Simulation summary

ordered Cd0.75Zn0.25S0.5Te0.25Se0.25 (#6), 1/1 superlattice
functional: Stillinger-Weber (force field)
shear modulus (Hill average): 33.16 GPa
Young's modulus (Hill average): 83.90 GPa
highest zone-centre vibration of the computed cell: 403.1 cm⁻¹
Poisson's ratio (Hill average): 0.265
longitudinal speed of sound in a polycrystal: 4.431 km/s
transverse speed of sound in a polycrystal: 2.504 km/s

AuAg (#123), 1/1 superlattice
functional: PBEsol
density: 15.11 g/cm³
lattice constant a: 2.843 Å
lattice constant c: 4.145 Å
mean distance from Au to its 12 nearest neighbours: 2.873 Å
mean distance from Ag to its 12 nearest neighbours: 2.873 Å